| formula | case | functional | remark | algebraically smallest eigenvalue of P_ij, the elastic dipole tensor, in the +3 charge state with E_F at the valence-band edge (positive if the crystal expands) [eV] | median eigenvalue of P_ij for q = +3 and E_F = E_v (positive = lattice expansion) [eV] | largest eigenvalue of the defect force-dipole tensor at charge +3, with the Fermi level at the valence band edge (positive when the defect expands the lattice) [eV] |
|---|---|---|---|---|---|---|
| theta-Al2O3 | La_i defect, lowest-energy structure on the migration pathway | r2SCAN | a rival form or path lies close; not checked against measurements | 26.3 | 31.9 | 46.2 |